Calculated properties

Calculations on niobium nitride (Fm-3m) (stretched along [100] with all other stress components relaxed to a constant 4 GPa hydrostatic pressure, stress and strain in excess of their hydrostatic values) with r2SCAN (remark: in r2SCAN the structure is unstable, or nearly so, even before it's strained) yield a shortest Nb–N bond length at peak stress among bonds present in the unstrained crystal of 2.15 Å and a length of the longest original Nb–N bond at the stress maximum of 2.47 Å.